{"formula": "polar Pca2₁ Hf0.5Zr0.5O2 with cation-site fractions of 6.25% Y and 6.25% Ta", "case": "(001) film at +2% biaxial strain, one quasi-random Hf14Zr14Y2Ta2O64 cell, single domain, axis 1 the long one and 3 along the polarization as counted from fluorite", "xc": "DFT (LDA)", "remark": "not checked against measurements", "piezoelectric constant d33,f of a clamped film (along its normal) [pm/V]": -6.52}
{"formula": "wurtzite AlN with 33.3% Gd on the cation sublattice", "case": "(0001) film at -3% biaxial strain, one quasi-random Al32Gd16N48 cell, single domain", "xc": "DFT (PBEsol)", "remark": "the same calculation in r2SCAN+rVV10 missed its lab check", "piezoelectric constant d33,f of a clamped film (along its normal) [pm/V]": 3.99}
{"formula": "wurtzite Al0.67Sc0.33N with 8.33% B on the cation sublattice", "case": "(0001) film at -2% biaxial strain, one quasi-random Al28Sc16B4N48 cell, single domain", "xc": "DFT (LDA)", "remark": "the same calculation in r2SCAN+rVV10 missed its lab check", "piezoelectric constant d33,f of a clamped film (along its normal) [pm/V]": 7.63}
{"formula": "wz-AlN:Sc (50 at.% of cations) with Sc in unbroken [0001] columns", "case": "stress-free, Al24Sc24N48 cell, single domain", "xc": "hybrid DFT (HSE06)", "remark": "functionals disagree widely", "piezoelectric constant d33,f of a clamped film (along c) [pm/V]": 26.37}